Simulation summary

Compound  Space group  System  Functional  Remark  Result  measured
sinoite (disilicon dinitride oxide)  -  -  revTPSS  -  calculated widest gap near the Fermi level 5.280 eV; calculated gap between filled and empty levels 5.280 eV  -
ordered LiTa0.5Nb0.5O3(11-20) slab  R-3, rhombohedral  5.2 Å film  DFT (PBEsol)  -  surface energy 0.96 J/m2  -
AlGa3N4  P-43m  Mg substituting for Al, 1 in 4  DFT (LDA)  -  calculated widest gap near the Fermi level 2.355 eV; calculated gap between filled and empty levels 0.000 eV  Al0.25Ga0.75N (alloy): optical gap 4.2 eV (film, nanostructure, 10 K, approximate absorption edge, waveguide layer in GaN quantum dot heterostructure, photoluminescence excitation)
ZnInAlO4  R3m, rhombohedral  -  DFT (PBE)  -  volume 11.6 Å³/atom  -
Ga3P2As(11-20) slab  P3m1, trigonal  3.9 Å film  HSE06@PBE  -  calculated smallest direct gap 2.679 eV  -
ordered GaSe0.5S0.5  P3m1, trigonal  nanosheet, 3 layers  HSE06@PBE  -  calculated band gap 2.12 eV  -
potassium bismuthate (KBiO3)  R-3, rhombohedral  -  PBEsol+D3  -  mean electron mass 0.48 m_e  -
ordered Hf1.5Zr2.5CN3  Pm, monoclinic  -  PET-OMAD-S (machine-learned potential)  -  energy of formation -1.74 eV/atom  -
FeCl2  P42/mnm  -  DFT (PBE)  not the ground state  lattice constant a 5.939 Å; lattice constant c 3.589 Å; density 3.325 g/cm³; mean distance to the nearest neighbour 2.447 Å; shortest distance between two atoms 2.447 Å  FeCl2 (lawrencite, R-3m): density 3.16 g/cm³ (specific gravity)
SrPbLa4O8  Amm2, orthorhombic  -  BLYP  -  hole mass (harmonic mean over directions) 3.284 m_e  -
ordered InTe0.25Se0.25S0.5  Pm, monoclinic  nanosheet, 2 layers  r2SCAN+D3(BJ)  -  mean electron mass 0.21 m_e  -
AlBP2(100) slab  C2/m, monoclinic  17.7 Å film  DFT (PBEsol)  -  mean distance to the nearest neighbour 2.005 Å; distance between the film's outermost nuclei 15.78 Å; shortest distance between two atoms 1.901 Å  -
ordered KMgSb0.5As0.5  Imma, orthorhombic  -  DFT (PBEsol)  doubtful  hole mass (harmonic mean over directions) 0.572 m_e  -
ordered Sn0.2Si0.3Ge0.5  C2, monoclinic  antimony atom occupying a silicon lattice site (SbSi) (site 1 of 2), 1 in 9  DFT (PBEsol)  -  lattice constant a 12.98 Å; lattice constant b 5.800 Å; lattice constant c 9.175 Å; mean distance from the doped site to its 4 nearest neighbours 2.655 Å; change in volume per atom 2.909 %  -
Ta3AlC2  P63/mmc  Zn substituting for Al, 12.5% Zn  DFT (PBE)  -  lattice constant a 3.102 Å; lattice constant c 19.23 Å; mean distance from the doped site to its 12 nearest neighbours 2.982 Å; change in volume per atom 0.018 %  -
HfZr2TiO8  I-42m  neutral Zr vacancy, 24-atom cell  LAK  -  net spin moment of the cell 4 μB; largest spin moment on one atom 0.668 μB  -